Simulation summary

r2SCAN+rVV10//rev-vdW-DF2 gives MoOF(ads) → MoF(ads) + O(ads) on the Mo(321) surface (remark: the same calculation in rev-vdW-DF2 missed its lab check) an activation barrier from the adsorbed reactant of 0.64 eV.
rev-vdW-DF2 predicts that the dissociation of adsorbed C2 into 2 C adatoms on Si-terminated CoSi2(111) (remark: this method missed its lab check; the saddle has no imaginary mode on a rigid slab; the barrier may be too low, as DFT didn't follow the whole path) has an activation barrier from the adsorbed reactant of 2.16 eV.
RPBE//rev-vdW-DF2 gives the reaction Zn(C2H5)(hfac)* → Zn(hfac)* + C2H5* on Cu(111) (hfac: hexafluoroacetylacetonate) (remark: the reactant is unbound in this method, so this means little; the top lies below the separated reactants or products) an activation barrier from the adsorbed reactant of -0.05 eV.
r2SCAN+rVV10//rev-vdW-DF2 gives the reaction AlH(Cp)* → AlH* + (Cp)* on Al/Sc-terminated Al3Sc(111) (remark: the same calculation in rev-vdW-DF2 missed its lab check) an activation barrier from the adsorbed reactant of 0.62 eV.